Calculated properties

When NPPt (space group P213) is calculated with HSE06 (remark: doubtful), the energy of mixing from PtN2 and PtP2 in the Pa-3 structure is -120.7 meV/atom.